Calculated properties

Ir2CoPdSi2 [P3m1], -3% biaxial strain in the (0001) plane by r2SCAN -> lattice constant a 3.917 Å, lattice constant c 11.74 Å, density 12.90 g/cm³, mean distance to the nearest neighbour 2.392 Å, shortest distance from Co to its first shell of neighbours 2.281 Å, longest distance from Co to its first shell of neighbours 2.910 Å
vanadium nickel aluminum boride (V$_2$NiAl$_2$B$_2$) [Cmmm], -2% biaxial strain in the (001) plane by PBEsol -> volume 10 Å³ per atom